First-principles data

With DD-r2SCAN, we obtain for a defect pair of bismuth on a lattice site and antimony on a lattice site in elemental silicon-I (overall spin moment 0 μB when the defect charge is +2, 1 μB when it is +1) (remark: the pair isn't bound at some charges; such barriers missed their lab check, and real ones can be far lower) a Marcus activation energy for electron capture by the defect in charge state +2 of 1.11 eV and a classical hole trapping barrier from configuration-coordinate potential energy curves, defect charge +1 before capture of 1.31 eV.